Computed values

Calculations on Zn at the Sc position in scandium sesquisulfide (Sc$_{2}$S$_{3}$) (#70) (Wyckoff position 16g (0.12, 0.12, 0.04), chemical potential limit giving the lowest defect formation energy) with r2SCAN with HSE06 band edges (remark: further charges may be stable) yield a formation energy with Fermi level at valence band top (charge +1) of 1.43 eV and a formation energy with Fermi level at valence band top (charge -1) of 2.15 eV. With r2SCAN with HSE06 band edges, we obtain for Al at the Ge position in copper cadmium germanium selenide (Cu$_{2}$CdGeSe$_{4}$) (#31) (under the most favorable growth conditions for the defect) a formation energy with Fermi level at valence band top (charge 0) of 0.85 eV and a formation energy with Fermi level at valence band top (charge -1) of 0.90 eV.